formula	case	theory	remark	result
F-43m GaSb containing 5.5×10²⁰ cm⁻³ of Pb_Ga defects (3.12% of Ga sites)	periodic dopant array, charge state q = 0, cell fixed to the undoped r2SCAN+rVV10 lattice, no SOC	TASK on r²SCAN geometries	not checked against measurements; its carriers are neither clearly free nor bound	E_V(doped) − E_V(undoped) with the host cores aligned 0.000 eV; spectral weight retained by the valence band edge 99 %; VBM weight on Pb 1.0 %; VBM exchange splitting ΔE_ex (minority − majority) 0.009 eV; E_C(doped) − E_C(undoped) with the host cores aligned -0.071 eV; fraction of spectral weight preserved at the conduction band edge 98 %
InAlP2 (P-4m2) with 6.25% of the P sites occupied by Si (1.4×10²¹ cm⁻³)	chemically ordered alloy, periodic neutral impurities, r2SCAN lattice of the undoped host, spin-orbit coupling neglected	LAK on r²SCAN geometries	not checked against measurements	E_V(doped) − E_V(undoped) with the host cores aligned 0.282 eV; spectral weight retained by the valence band edge 73 %; VBM weight on Si 11 %; VBM exchange splitting ΔE_ex (minority − majority) 0.188 eV; E_C(doped) − E_C(undoped) with the host cores aligned 0.048 eV; fraction of spectral weight preserved at the conduction band edge 99 %
F-43m AlSb containing 2.7×10²⁰ cm⁻³ of O_Sb defects (1.56% of Sb sites)	periodic charge-neutral dopants, lattice of the undoped crystal from vdW-corrected r2SCAN (rVV10), site point group 3m, no spin-orbit coupling	TASK on r²SCAN geometries	not checked against measurements	E_V(doped) − E_V(undoped) with the host cores aligned -0.017 eV; spectral weight retained by the valence band edge 86 %; VBM weight on O 0.3 %; VBM exchange splitting ΔE_ex (minority − majority) 0.016 eV; E_C(doped) − E_C(undoped) with the host cores aligned 0.001 eV; fraction of spectral weight preserved at the conduction band edge 85 %
cubic BN (F-43m) with Se on 3.12% of the N sites (2.7×10²¹ cm⁻³)	periodic array of neutral dopants, at the undoped r2SCAN lattice, no spin-orbit coupling	LAK on r²SCAN geometries	not checked against measurements	E_V(doped) − E_V(undoped) with the host cores aligned 0.163 eV; spectral weight retained by the valence band edge 89 %; VBM weight on Se 9.0 %; E_C(doped) − E_C(undoped) with the host cores aligned -0.269 eV; fraction of spectral weight preserved at the conduction band edge 98 %; proportion of the CBM wavefunction residing on Se 6.2 %
F-43m GaP containing 3.9×10²⁰ cm⁻³ of Si_P defects (1.56% of P sites)	periodically doped with neutral impurities, r2SCAN cell parameters from before doping, excluding SOC	TASK on r²SCAN geometries	not checked against measurements	E_V(doped) − E_V(undoped) with the host cores aligned 0.127 eV; spectral weight retained by the valence band edge 85 %; VBM weight on Si 5.1 %; E_C(doped) − E_C(undoped) with the host cores aligned 0.021 eV; fraction of spectral weight preserved at the conduction band edge 99 %; proportion of the CBM wavefunction residing on Si 0.3 %
F-43m AlP containing 7.6×10²⁰ cm⁻³ of Si_Al defects (3.12% of Al sites)	periodically doped with neutral impurities, r2SCAN cell parameters from before doping, excluding SOC	TASK on r²SCAN geometries	not checked against measurements	E_V(doped) − E_V(undoped) with the host cores aligned -0.031 eV; spectral weight retained by the valence band edge 99 %; VBM weight on Si 0.3 %; E_C(doped) − E_C(undoped) with the host cores aligned -0.098 eV; fraction of spectral weight preserved at the conduction band edge 98 %; proportion of the CBM wavefunction residing on Si 4.2 %
Sb_Zn-doped Zn2SnO4 (P4122) at 12.5% site fraction, 3.1×10²¹ Sb/cm³	charge-neutral periodic doping, site bonded to 4 oxygen atoms, cell fixed to the undoped r2SCAN lattice, dopant site symmetry 2, no spin-orbit interaction	DFT-r2SCAN	not checked against measurements; its carriers are neither clearly free nor bound	E_V(doped) − E_V(undoped) with the host cores aligned -0.076 eV; spectral weight retained by the valence band edge 87 %; VBM weight on Sb 0.6 %
F-43m GaP containing 7.7×10²⁰ cm⁻³ of Si_P defects (3.12% of P sites)	periodically doped with neutral impurities, r2SCAN cell parameters from before doping, excluding SOC	TASK on r²SCAN geometries	not checked against measurements	E_V(doped) − E_V(undoped) with the host cores aligned 0.180 eV; spectral weight retained by the valence band edge 90 %; VBM weight on Si 5.7 %; E_C(doped) − E_C(undoped) with the host cores aligned 0.042 eV; fraction of spectral weight preserved at the conduction band edge 99 %; proportion of the CBM wavefunction residing on Si 0.6 %
ZnO (space group P6_3mc) doped with 5.9×10²⁰ cm⁻³ of Br replacing 1.39% of the O atoms	periodically doped with neutral impurities, r2SCAN cell parameters from before doping, excluding SOC	DFT-r2SCAN	not checked against measurements	E_V(doped) − E_V(undoped) with the host cores aligned -0.003 eV; spectral weight retained by the valence band edge 96 %; VBM weight on Br 0.1 %; E_C(doped) − E_C(undoped) with the host cores aligned 0.005 eV; fraction of spectral weight preserved at the conduction band edge 99 %; proportion of the CBM wavefunction residing on Br 0.5 %
cubic SrTiO3 (Pm-3m) with Ge on 6.25% of the Ti sites (1.0×10²¹ cm⁻³)	periodic array of neutral dopants, at the undoped r2SCAN lattice, no spin-orbit coupling	DFT-r2SCAN	not checked against measurements	E_V(doped) − E_V(undoped) with the host cores aligned 0.013 eV; spectral weight retained by the valence band edge 100 %; VBM weight on Ge 0.0 %; E_C(doped) − E_C(undoped) with the host cores aligned 0.044 eV; fraction of spectral weight preserved at the conduction band edge 82 %; proportion of the CBM wavefunction residing on Ge 0.0 %
F-43m InP containing 6.1×10²⁰ cm⁻³ of Sc_In defects (3.12% of In sites)	periodic dopant array, charge state q = 0, cell fixed to the undoped r2SCAN+rVV10 lattice, no SOC	LAK on r²SCAN geometries	not checked against measurements	E_V(doped) − E_V(undoped) with the host cores aligned -0.065 eV; spectral weight retained by the valence band edge 96 %; VBM weight on Sc 2.3 %; E_C(doped) − E_C(undoped) with the host cores aligned 0.057 eV; fraction of spectral weight preserved at the conduction band edge 96 %; proportion of the CBM wavefunction residing on Sc 0.2 %
GaAlAs2 (space group P-4m2) in which Zn replaces 6.25% of the Ga atoms (6.8×10²⁰ cm⁻³)	chemically ordered alloy, periodic neutral impurities, r2SCAN lattice of the undoped host, spin-orbit coupling neglected	DFT-r2SCAN	not checked against measurements	E_V(doped) − E_V(undoped) with the host cores aligned 0.082 eV; spectral weight retained by the valence band edge 97 %; VBM weight on Zn 2.2 %; E_C(doped) − E_C(undoped) with the host cores aligned 0.077 eV; fraction of spectral weight preserved at the conduction band edge 94 %; proportion of the CBM wavefunction residing on Zn 0.6 %